First-principles data

According to HSE06, MgO6Pt3 in R3 (remark: the magnetic order is undecided) has a maximum local magnetic moment of 1.15 μ_B, a magnetization of 0.00 T and an energy change from FM to the most stable non-FM ordering of -1 meV per magnetic atom. According to anisotropic Eliashberg theory in r²SCAN, BH3Pd6 in P31m has a Tc within anisotropic Migdal-Eliashberg theory at the r2SCAN level of 0.1 K.